Calculated properties

When MoF5 adsorbed on Mo(110) precovered with 14.3 Al per nm² (1.12 nm² cell) is calculated with rev-vdW-DF2 (remark: this method missed its lab check on clean surfaces; an adsorbed state may be short-lived; it may split as it lands), the E_ads (negative if bound) is -3.63 eV and the adsorption energy penalty vs. the clean surface (positive = weaker binding) is 0.37 eV.